First-principles data

rutile MgF2 (space group P42/mnm), (100) surface, 11.7 Å film by GGA-PBEsol (remark: doubtful: it includes the strain energy of another functional's geometry) -> surface energy σ 0.8 J m⁻²
ordered Zr0.25Ti0.75Ga0.25Al0.75 (space group Pm) by AM05 -> calculated VBM–CBM gap 0.0 eV
CaCdZnSb2 (space group P3m1) by PET-MAD-S 1.6 (machine-learned potential) -> bulk modulus 44 GPa
NaLaTi2O6 (space group Cmmm) by GGA-PBE -> lattice parameter a 7.771 Å, cell parameter along the b axis 7.775 Å, lattice parameter c 3.929 Å, density ρ 4.948 g cm⁻³, average distance from each atom to its closest neighbor 2.086 Å, average bond length from Ti to its 6 closest atoms 1.962 Å
magnesium metagermanate (space group C2/m), (001)-oriented surface, 22.9 Å film by GGA-PBE -> ionization potential (IP) 6.3 eV
MnCoSb4 (space group P2/m) by GGA-PBEsol (remark: without LO-TO splitting) -> top zone-centre optical mode 279 cm⁻¹
YAl3N4 (space group P3m1), (11-20) surface, 6.5 Å film by GGA-PBE -> EA 2.4 eV
ordered AlP0.5As0.25Sb0.25 (space group Cm), (010)-oriented surface, 4.1 Å film by PBE+D3(BJ) (remark: doubtful: it includes the strain energy of another functional's geometry) -> surface energy σ 0.8 J m⁻²
BeZnO2 (space group P3m1), Bi-for-Zn substitution (site 1 of 3), 1 in 12 by HSE -> calculated largest spacing between adjacent energy levels near the Fermi level 2.618 eV, calculated HOMO-LUMO energy gap ΔE_HL 0.000 eV
wolframite-type scandium tantalate, (010)-oriented surface, 11.3 Å film by B3LYP -> calculated VBM–CBM gap 5.9 eV
aluminum nitride, (10-10)-oriented surface, 13.5 Å film by GGA-PBEsol -> ionization potential (IP) 5.7 eV; vs measured: AlN (P63mc): ionisation energy = 9.5 eV (air-exposed epitaxial film, unchanged after sputter and anneal, synchrotron ARUPS)
Janus SnSSe (space group P3m1), sheet, 4 layers by revTPSS -> electron effective mass m* 0.35 m_0